amorphous SiO$_2$ functionalized with Si-CH$_3$ at 4.1 groups per nm², etch step (*O)2Si(CH3)2 + HF(g) + HF(g) → (*O)2SiF(CH3) + CH4(g) + HF(g) (HF replacing CH3, with a second HF as the proton's relay), reacting Si: initial d(Si-O) = 1.64, 1.65 Å, d(Si-C) = 1.84, 1.85 Å, 1.85 Å bond broken, 1.45 nm² supercell / r²SCAN+rVV10 (remark: one patch of a glass that a learned potential made; one site of one small amorphous model) / lower bound on the transition state's imaginary frequency 700 cm-1